Calculated properties

* monoclinic Mg₂CrI₆ [C2/m, monoclinic]: r2SCAN+rVV10 net spin moment 0.00 μB per atom
* Lu3AuO [Pm-3m]: r2SCAN net spin moment 0.00 μB per atom